First-principles data

crystal	symmetry	functional	remark	mixing enthalpy with respect to Pm AlTa2W5 and Pm AlNb2W5 [meV per atom]
AlTaNbW5	Pm	AM05	doubtful: it includes the strain energy of another functional's geometry	1.475